First-principles data

SrCa₂Ga₄ (space group Immm) (+3.6% biaxial strain in the (001) plane, other dimensions held) was studied in HSE06, where its density of states within about 0.2 eV of the Fermi level equals 0.410 states/eV per atom, its energy relative to the unstrained cell equals 20.63 meV/atom and its mean in-plane stress, positive in tension equals 3.139 GPa.